Formula	Case	Functional	Remark	Result
amorphous In-Ga oxide (In:Ga = 1:5)	In atom (bonded to 6 O; 3.43 Å from the defect) at an O vacancy (charge +2; the missing O was bonded to 1 In and 2 Ga; nearest metals Ga at 2.5 Å, In at 2.7 Å, In at 3.4 Å, Ga at 3.6 Å and Ga at 3.7 Å)	r2SCAN	such values missed their lab check, which had only other elements; a learned potential made the glass; includes a lasting rearrangement of the glass	¹¹⁵In quadrupolar coupling constant C_Q -150 MHz; quadrupole asymmetry parameter η 0.75
amorphous indium zinc oxide with an atomic In:Zn ratio of 2:1	In atom (bonded to 5 O and 1 H; to 6 O without the defect; 2.28 Å from the defect) at an O vacancy holding two H (charge 0; as two H on metals; the missing O was bonded to 4 In; nearest metals In at 1.7 Å, In at 2.4 Å, In at 2.4 Å, In at 2.8 Å and Zn at 3.7 Å)	LAK on r2SCAN geometries	such values missed their lab check, which had only other elements; a learned potential made the glass; includes a lasting rearrangement of the glass	¹¹⁵In quadrupolar coupling constant C_Q 256 MHz
amorphous In-Ga-Zn-O (In:Ga:Zn = 2:1:3)	In atom (with a share of the trapped electrons; neighbours O at 2.10, 2.15, 2.22 and 2.37 Å; nearest metal Zn at 2.77 Å; 1.71 Å from the defect) at an O vacancy (charge 0; the missing O was bonded to 2 In, 1 Ga and 1 Zn; nearest metals In at 1.7 Å, Zn at 1.9 Å, Ga at 2.1 Å, In at 2.7 Å and Zn at 3.7 Å)	r2SCAN	such values missed their lab check, which had only other elements; a learned potential made the glass	¹¹⁵In quadrupolar coupling constant C_Q -187 MHz; quadrupole asymmetry parameter η 0.76
amorphous indium gallium oxide with an atomic In:Ga ratio of 2:1	In atom (bonded to 6 O; 3.55 Å from the defect) at an O vacancy holding two H (charge 0; as two H on metals; the missing O was bonded to 2 In and 2 Ga; nearest metals Ga at 2.0 Å, Ga at 2.0 Å, In at 2.6 Å, In at 2.6 Å and Ga at 3.5 Å)	LAK on r2SCAN geometries	such values missed their lab check, which had only other elements; a learned potential made the glass	¹¹⁵In quadrupolar coupling constant C_Q 365 MHz
amorphous indium zinc oxide with an atomic In:Zn ratio of 5:1	In atom (bonded to 4 O and 1 H; to 5 O without the defect; 2.27 Å from the defect) at an O vacancy holding one H (charge +1; as H on metal; the missing O was bonded to 2 In and 2 Zn; nearest metals Zn at 1.9 Å, In at 2.2 Å, In at 2.3 Å, Zn at 2.7 Å and In at 3.8 Å)	LAK on r2SCAN geometries	such values missed their lab check, which had only other elements; a learned potential made the glass	¹¹⁵In quadrupolar coupling constant C_Q 147 MHz
amorphous In-Ga-Zn oxide (In:Ga:Zn = 3:1:1)	In atom (neighbours O at 2.14, 2.17, 2.23, 2.26 and 2.35 Å; H at 1.85 Å; nearest metal Zn at 3.11 Å; 1.85 Å from the defect) at interstitial H (charge -1; as H on metal; nearest metals In at 1.8 Å, In at 2.0 Å, Ga at 3.2 Å, Zn at 3.3 Å and Ga at 3.5 Å)	HSE06 on r2SCAN geometries	such values missed their lab check, which had only other elements; a learned potential made the glass; usually not the lowest form at this charge	¹¹⁵In quadrupolar coupling constant C_Q 134 MHz; quadrupole asymmetry parameter η 0.86
amorphous In-Ga oxide (In:Ga = 1:1)	In atom (neighbours O at 2.12, 2.15, 2.20 and 2.23 Å; H at 1.85 Å; nearest metal In at 3.30 Å; 1.85 Å from the defect) at an O vacancy holding one H (charge +1; as H on metal; the missing O was bonded to 2 In and 2 Ga; nearest metals Ga at 2.1 Å, In at 2.2 Å, Ga at 2.4 Å, In at 2.9 Å and In at 3.4 Å)	r2SCAN	such values missed their lab check, which had only other elements; a learned potential made the glass; the structure isn't a minimum in HSE06	¹¹⁵In quadrupolar coupling constant C_Q 211 MHz; quadrupole asymmetry parameter η 0.49
amorphous In-Ga-Zn-O (In:Ga:Zn = 2:3:1)	In atom (bonded to 6 O; 3.94 Å from the defect) at an O vacancy (charge +2; the missing O was bonded to 2 In, 1 Ga and 1 Zn; nearest metals In at 2.3 Å, In at 2.6 Å, Zn at 2.7 Å, Ga at 2.7 Å and In at 3.4 Å)	HSE06 on r2SCAN geometries	such values missed their lab check, which had only other elements; a learned potential made the glass	¹¹⁵In quadrupolar coupling constant C_Q 273 MHz
amorphous indium gallium oxide with an atomic In:Ga ratio of 3:1	In atom (bonded to 5 O at 2.01 to 2.19 Å), defect-free, melt-quenched sample 7	HSE06 on r2SCAN geometries	such values missed their lab check, which had only other elements; a learned potential made the glass	¹¹⁵In quadrupolar coupling constant C_Q -93 MHz
amorphous indium zinc oxide with an atomic In:Zn ratio of 1:5	In atom (bonded to 6 O; 3.59 Å from the defect) at an O vacancy (charge 0; the missing O was bonded to 4 Zn; nearest metals Zn at 1.7 Å, Zn at 1.7 Å, Zn at 1.8 Å, Zn at 2.4 Å and Zn at 3.2 Å)	HSE06 on r2SCAN geometries	such values missed their lab check, which had only other elements; a learned potential made the glass; the sign means little, as η is near 1	¹¹⁵In quadrupolar coupling constant C_Q 202 MHz
amorphous indium zinc oxide with an atomic In:Zn ratio of 1:1	In atom (with a share of the trapped electrons; neighbours O at 2.08, 2.11, 2.45 and 2.55 Å; nearest metal Zn at 2.55 Å; 1.84 Å from the defect) at an O vacancy (charge 0; the missing O was bonded to 1 In and 2 Zn; nearest metals Zn at 1.7 Å, In at 1.8 Å, Zn at 2.3 Å, Zn at 3.4 Å and Zn at 3.5 Å)	HSE06 on r2SCAN geometries	such values missed their lab check, which had only other elements; a learned potential made the glass; the structure isn't a minimum in HSE06; the sign means little, as η is near 1	¹¹⁵In quadrupolar coupling constant C_Q -442 MHz; quadrupole asymmetry parameter η 0.87
amorphous In-Ga-Zn-O (In:Ga:Zn = 5:1:6)	In atom (with a share of the trapped electrons; neighbours O at 2.12, 2.24, 2.33 and 2.45 Å; nearest metal In at 2.99 Å; 2.13 Å from the defect) at an O vacancy holding one H (charge -1; as H on metal; the missing O was bonded to 4 In; nearest metals In at 1.5 Å, In at 2.1 Å, In at 2.2 Å, In at 2.5 Å and Zn at 3.7 Å)	LAK on r2SCAN geometries	such values missed their lab check, which had only other elements; a learned potential made the glass; it may ionize in a larger cell; metals trap two of the electrons, and in HSE06 such forms are almost never as stable as charge +1	¹¹⁵In quadrupolar coupling constant C_Q -350 MHz; quadrupole asymmetry parameter η 0.07